DFT results

crystal  system  functional  average Bader charge of Hf [e]  average Bader charge of O [e]  average Bader charge of S [e]
antipolar orthorhombic (Pbca) HfO2 with S on 6.25% of the anion sites  stress-free, Hf32O60S4 cell  r2SCAN+rVV10  2.70  -1.36  -1.16